compound & symmetry & theory & net magnetic moment [μB/atom] \\
\hline
Mg₂Fe₂OF₆ & Fd3̄m & r2SCAN meta-GGA & 0.0 \\